DFT results

Calculations on a neutral B interstitial in SrAu3In3 (Pmmn) (28-atom cell, from the pure elements) with PET-OMAD-S (machine-learned potential) yield an energy of formation of 2.1 eV.